DFT results

Compound	System	Functional	Remark	Result
interstitial-type H defect near the boundary of non-crystalline La2O3 on non-crystalline HfO2	2.6 Å into the amorphous HfO2 from interface 1, bonded to 1 O at charge +1, bonded to 1 Hf + 2 La at charge -1	HISS	one site in one model; not converged with the cell's size; its depth differs with its charge; the same calculation in HSE06 missed its lab check	thermodynamic charge-state transition energy (+1/-1) measured from the valence band top of amorphous La2O3 3.35 eV
V_O + 2 F near the a-La2O3/a-SiO2 interface	1.8 Å into the amorphous La2O3 from interface 1	r²SCAN	one site in one model; includes a wider rearrangement of the stack; involves a charge at which the stack's own anions bond to each other; the same calculation in HSE06 missed its lab check	thermodynamic charge-state transition energy (+2/0) measured from the valence band top of amorphous La2O3 0.82 eV